{"compound": "CH3C(a) → CH3(a) + C(a) on the ruthenium (0001) surface", "method": "rev-vdW-DF2", "remark": "not checked against measurements", "energy of reaction with all species adsorbed separately [eV]": 0.28}
{"compound": "clean (111) surface of copper", "system": "reaction SiMe2(NMe2)2 → SiMe2(NMe2)* + NMe2* (SiMe2(NMe2)2 = bis(dimethylamino)dimethylsilane), A = 0.88 nm² per cell", "method": "r2SCAN+rVV10", "remark": "not checked against measurements", "ΔE_rxn (separated reactants → adsorbed products) [eV]": -0.55}
{"compound": "the reaction NH2N* → NHN* + H* on Rh(211)", "method": "r2SCAN+rVV10//rev-vdW-DF2", "remark": "not checked against measurements; the slab's lower magnetic state isn't used", "energy of reaction with all species adsorbed separately [eV]": -0.75}
{"compound": "CH3CHCH2* → CH3CHCH* + H* on Hf/N-terminated HfN(100)", "method": "optB88-vdW//rev-vdW-DF2", "remark": "not checked against measurements; the program warned about an electronic state", "energy of reaction with all species adsorbed separately [eV]": 0.11}
{"compound": "CH3CCCCH2* dissociation to CH2CCCCH2* + H* over the Ru/Si-terminated CsCl-type RuSi(110) slab", "method": "RPBE//rev-vdW-DF2", "remark": "not checked against measurements", "energy of reaction with all species adsorbed separately [eV]": 0.49}
{"compound": "dissociation of adsorbed CH3O into adsorbed HCHO and H on Mo(321)", "method": "r2SCAN+rVV10//rev-vdW-DF2", "remark": "not checked against measurements", "energy of reaction with all species adsorbed separately [eV]": -0.24}
{"compound": "scission of surface-bound Co(CO)4 into surface-bound Co(CO)3 and CO on the Al/Co termination of CoAl(110)", "method": "rev-vdW-DF2", "remark": "this method puts whole depositions too far uphill", "energy of reaction with all species adsorbed separately [eV]": -0.88}
{"compound": "reaction dmap* + HI* → Hdmap* + I* on Ni(111)", "system": "Hdmap: 1-dimethylamino-2-propanol, dmap: 1-dimethylamino-2-propoxide", "method": "RPBE//rev-vdW-DF2", "remark": "not checked against measurements", "energy of reaction with all species adsorbed separately [eV]": -1.46}
{"compound": "SiCl2OH(ads) → SiClOH(ads) + Cl(ads) on tetragonal MoSi2(110) (Mo/Si termination)", "method": "r2SCAN+rVV10//rev-vdW-DF2", "remark": "not checked against measurements", "energy of reaction with all species adsorbed separately [eV]": -0.11}
{"compound": "amorphous SiO2 with 4.1 OH per nm²", "system": "reaction O-H* + Ru(dmpd)2 → O-Ru(dmpd)* + Hdmpd (Ru(dmpd)2 = bis(2,4-dimethylpentadienyl)ruthenium) at a full inhibitor layer of acetic acid (bound by AcOH + OH* → C2H3O2* + H2O; 3.4 per nm²), less one molecule per cell,, 1.45 nm² cell", "method": "HSE06-D3(BJ)//r2SCAN+rVV10", "remark": "not checked against measurements; one patch of a glass that a learned potential made; the separated products may be too high; the slab has a lower form", "reaction energy from the separated reactants to the separated products [eV]": 0.61}
{"compound": "hydroxylated (0001) surface of α-Al2O3 with a bridging OH density of 15.3 nm⁻²", "system": "reaction O-MoF5* + H2O → O-MoF4(OH)* + HF (co-reactant's ligand exchange; following O-H* + MoF6 → O-MoF5* + HF; the grafted Mo is bonded to one O of the surface), A = 1.37 nm² per surface cell", "method": "r2SCAN+rVV10", "remark": "not checked against measurements; other bonds change too", "reaction energy from separated reactants to separated products [eV]": -0.46, "energy needed to release the adsorbed product into the gas phase [eV]": 0.20}
{"compound": "adsorbate-free Si(001)-2×1 with SB steps in the rebonded configuration", "system": "reaction GeCl2(g) → GeCl2* (addition to dangling bonds; the Ge atom bridges the two sites) at two neighbouring rebonded atoms at a step's foot (bare Si and bare Si), A = 4.73 nm² per surface cell", "method": "r2SCAN+rVV10", "remark": "not checked against measurements; a structure isn't fully relaxed; the steps were kept buckled, though a level form with spins is lower in some methods", "overall reaction energy, from the separated reactants to the product [eV]": -2.45}